r²SCAN+rVV10 run on C₉H₁₀Br₂O (P1̄, No. 2) finished: hole mass (at 16° from b) = 1.6 m_e, hole mass (at 21° from a) = 7.4 m_e, hole mass (at 21° from the normal to the ab plane) = 9.1 m_e